{"formula": "alpha-aluminum(III) oxide", "case": "Si dopant on an Al site adjacent to the H interstitial (Si_Al–Hᵢ), total spin moment of 1 μB in the +1 charge state and 0 μB in the 0 charge state, with a metastable structure in the +1 charge state", "xc": "r2SCAN", "remark": "one charge is never the lowest (negative U)", "offset ΔQ of the potential energy curve minima for charge states +1 and 0 [amu^½ Å]": 1.81, "ΔR_max between charge states +1 and 0 [Å]": 0.49}